{"compound": "TlCuPSe3", "space_group": "P21/c", "method": "DD-r2SCANH with spin-orbit coupling", "offset of the lowest direct gap above the band gap computed with DD-r²SCANH [eV]": 0.00}
{"compound": "Be(BF4)F", "space_group": "Pnma", "method": "DD-r2SCANH", "offset of the lowest direct gap above the band gap computed with DD-r²SCANH [eV]": 0.02}
{"compound": "KTlF4", "space_group": "I41/a", "method": "DD-r2SCANH with spin-orbit coupling", "offset of the lowest direct gap above the band gap computed with DD-r²SCANH [eV]": 0.06}
{"compound": "KF", "space_group": "Fm-3m", "method": "DD-r2SCANH", "offset of the lowest direct gap above the band gap computed with DD-r²SCANH [eV]": 0.00}
{"compound": "LiSiBO4", "space_group": "C2221", "method": "DD-r2SCANH", "offset of the lowest direct gap above the band gap computed with DD-r²SCANH [eV]": 0.11}
{"compound": "Na2Be2O3", "space_group": "I213", "method": "DD-r2SCANH", "offset of the lowest direct gap above the band gap computed with DD-r²SCANH [eV]": 0.09}
{"compound": "BiSeBr", "space_group": "Pnma", "method": "DD-r2SCANH with spin-orbit coupling", "offset of the lowest direct gap above the band gap computed with DD-r²SCANH [eV]": 0.07}
{"compound": "SrLuCuTe3", "space_group": "Cmcm", "method": "DD-r2SCANH with spin-orbit coupling", "offset of the lowest direct gap above the band gap computed with DD-r²SCANH [eV]": 0.30}
{"compound": "vacancy-ordered double perovskite cesium hexabromoplatinate(IV)", "space_group": "Fm-3m", "method": "DD-r2SCANH with spin-orbit coupling", "offset of the lowest direct gap above the band gap computed with DD-r²SCANH [eV]": 0.11}
{"compound": "Sr2PCl", "space_group": "R-3m", "method": "DD-r2SCANH with spin-orbit coupling", "offset of the lowest direct gap above the band gap computed with DD-r²SCANH [eV]": 0.17}
{"compound": "Rb2PbF6 (rubidium hexafluoroplumbate(IV))", "space_group": "P-3m1", "method": "DD-r2SCANH with spin-orbit coupling", "offset of the lowest direct gap above the band gap computed with DD-r²SCANH [eV]": 0.00}
{"compound": "Na3VO4 (trisodium vanadate)", "space_group": "Pmn21", "method": "DD-r2SCANH", "offset of the lowest direct gap above the band gap computed with DD-r²SCANH [eV]": 0.06}